triclinic PtAuF6 (space group #2) was studied in r2SCAN and HSE06, where its static dielectric constant κ equals 5.4.

Within r2SCAN and r2SCAN+rVV10, monoclinic protactinium(V) chloride (space group #15) is found to have a static dielectric constant κ of 6.9.

Within r2SCAN and r2SCAN+rVV10, orthorhombic C4H4CuN3O3 (space group #62) is found to have a static dielectric constant κ of 6.0.

Within DFT (r2SCAN), Ga4GeS7 (space group Pc) is found to have a static dielectric constant κ of 11.2.

Within r2SCAN and HSE06, cubanite (CuFe2S3) is found to have a static dielectric constant κ of 12.6.

AgAuF7 (space group Pnma) was studied in r2SCAN and HSE06 (remark: has imaginary modes), where its static dielectric constant κ equals 4.6.

Within DFT (r2SCAN), orthorhombic SrCuScTeS2 (space group #63) is found to have a static dielectric constant κ of 18.4.

Within r2SCAN+U and HSE06, Rb2Co(SO4)2·6H2O Tutton's salt is found to have a static dielectric constant κ of 5.0.

cubic lithium hexahydridoplatinate(IV) (space group #225) was studied in DFT (r2SCAN), where its static dielectric constant κ equals 12.3.

Within DFT (r2SCAN), monoclinic Ca2Zr3O8 (space group #12) is found to have a static dielectric constant κ of 16.3.

triclinic Y2Co(SO4)2(TeO3)2 (space group #2) was studied in r2SCAN+U and HSE06, where its static dielectric constant κ equals 8.6.

monoclinic CsHg5Cl11 (space group #12) was studied in r2SCAN and r2SCAN+rVV10, where its static dielectric constant κ equals 11.9.

orthorhombic ammonium aluminium carbonate hydroxide (space group #62) was studied in r2SCAN and r2SCAN+rVV10, where its static dielectric constant κ equals 5.6.

Within DFT (r2SCAN), pekovite (SrSi2B2O8) is found to have a static dielectric constant κ of 6.6.

Within r2SCAN and r2SCAN+rVV10, monoclinic Ga2Te2Se (space group #9) is found to have a static dielectric constant κ of 11.6.

monoclinic zinc molybdenum oxide (space group #14) was studied in DFT (r2SCAN), where its static dielectric constant κ equals 8.8. In experiments on ZnMoO4 (P-1), the static permittivity is 8.67 (ceramic, microwave frequency).

Within DFT (r2SCAN), cubic ZnSc2O4 (space group #227) is found to have a static dielectric constant κ of 15.5.

monoclinic La2CoPtO6 (space group #14) was studied in r2SCAN+U and HSE06, where its static dielectric constant κ equals 18.6.

monoclinic ZrSi2O6 (space group #15) was studied in DFT (r2SCAN), where its static dielectric constant κ equals 7.4.

Within DFT (r2SCAN), orthorhombic LaOS (space group #64) is found to have a static dielectric constant κ of 15.3.

orthorhombic ordered Hf0.5Zr0.5O2 (space group #65) was studied in DFT (r2SCAN), where its static dielectric constant κ equals 29.9. Measurements on Hf0.5Zr0.5O2 (alloy, mixed orthorhombic/tetragonal) find a static permittivity of 36 (298 K, 10 nm ALD film, oxygen-rich (10 s ozone dose), 1 kHz, zero bias, small-signal capacitance).

Within r2SCAN+U and HSE06, triclinic ZnNi2AsO6 (space group #1) is found to have a static dielectric constant κ of 12.9.

Ba2SmMoO6 (space group P-1) was studied in r2SCAN+U and HSE06, where its static dielectric constant κ equals 37.1.

Within DFT (r2SCAN), SrMg3SnN4 (space group Cm) is found to have a static dielectric constant κ of 18.0.

MgGe2O5 (space group P-1) was studied in DFT (r2SCAN), where its static dielectric constant κ equals 11.9.

Within DFT (r2SCAN), trigonal YCu2InO4 (space group #164) is found to have a static dielectric constant κ of 9.3.

Within PBEsol+U, tetragonal Ba2YCu3O6 is found to have a static dielectric constant κ of 17.7. In experiments on Ba2YCu3O6 (P4/mmm), the static permittivity is 20 (approximate value).

trigonal Bi4MgTe7 (space group #164) was studied in r2SCAN and r2SCAN+rVV10, where its static dielectric constant κ equals 58.4.

orthorhombic strontium lutetium oxide (space group #63) was studied in DFT (r2SCAN), where its static dielectric constant κ equals 17.5.

Within DFT (r2SCAN), orthorhombic KGeON (space group #29) is found to have a static dielectric constant κ of 7.8.

Within DFT (r2SCAN), 4H-zinc monosulfide is found to have a static dielectric constant κ of 8.5. Experimentally, ZnS (β, F-43m) has a static permittivity of 8.6 (300 K).

Ni3Mo2O8(SeO3) (space group P-1) was studied in r2SCAN+U and HSE06, where its static dielectric constant κ equals 9.3.